Calculated properties

formula, case, theory, remark, "infrared intensity gained (per cell, as that of one line of the same height) [km/mol]"
"clean, 2×1-reconstructed (001) face of silicon", "gain peak (mostly the Si-H stretch of SiH bonded to Ge and two Si) in the infrared difference spectrum (after less before, reacting groups only, field normal to the surface, 20 cm-1 line width) of the step SiH2Cl2(g) → SiHCl2* + H* (at the two atoms of one dimer (bare Si and bare Ge)), simulation cell of 2.4 nm²", r2SCAN+rVV10, not checked against measurements; the product may have lower forms, 8.4
"4H-SiC(0001), with one OH on each top Si atom", "gain peak (mostly the symmetric C-H stretch of CH3 bonded to N) in the infrared difference spectrum (after less before, reacting groups only, field normal to the surface, 20 cm-1 line width) of the step O-H* + Hf(NMe2)4 → O-Hf(NMe2)3* + HNMe2, 1.0 nm² cell", r2SCAN+rVV10, not checked against measurements; an idealized termination; the product may have lower forms, 71
bare (10-10) surface of GaN, "gain peak (mostly the symmetric C-H stretch of CH3 bonded to Si) in the infrared difference spectrum (after less before, reacting groups only, field normal to the surface, 20 cm-1 line width) of the step SiMe3(NMe2) → SiMe3* + NMe2*, simulation cell of 1.0 nm²", r2SCAN+rVV10, not checked against measurements; the product may have lower forms, 13
H-terminated Ge(100)-(2×1) (one H per dimer atom), "gain peak (mostly the N-C stretch of CH3 bonded to N; the lower in wavenumber of 2 such) in the infrared difference spectrum (after less before, reacting groups only, field normal to the surface, 20 cm-1 line width) of the step Ge-H* + Hf(NEtMe)4 → Ge-Hf(NEtMe)3* + HNEtMe, simulation cell of 1.3 nm²", r2SCAN+rVV10, not checked against measurements; the product may have lower forms, 16
bare Mo(110) surface, "gain peak (mostly the antisymmetric C-H stretch of CH3 bonded to C) in the infrared difference spectrum (after less before, reacting groups only, field normal to the surface, 20 cm-1 line width) of the step AlMe2(OiPr) → AlMe(OiPr)* + Me*, simulation cell of 1.1 nm²", r2SCAN+rVV10, not checked against measurements; the product may have lower forms, 10
α-cristobalite SiO2(101) surface with 4.9 single silanol groups per nm², "gain peak (mostly the O-H stretch of weakly hydrogen-bonded OH bonded to Si; the lower in wavenumber of 2 such) in the infrared difference spectrum (after less before, reacting groups only, field normal to the surface, 20 cm-1 line width) of the step O-MoCl4* + SiH4 → O-MoHCl3* + SiH3Cl (earlier: MoCl5 binds at O-H and loses Cl as HCl), simulation cell of 1.6 nm²", r2SCAN+rVV10, not checked against measurements; noisy force constants; the product may have lower forms, 71
"hydroxylated hexagonal La2O3(0001), with 10.0 OH per nm²", "gain peak (mostly the antisymmetric C-H stretch of CH3 bonded to Si) in the infrared difference spectrum (after less before, reacting groups only, field normal to the surface, 20 cm-1 line width) of the step O-H* + SiMe3(NMe2) → O-SiMe3* + HNMe2, 1.2 nm² cell", r2SCAN+rVV10, not checked against measurements; one of several forms of this termination; the product may have lower forms, 28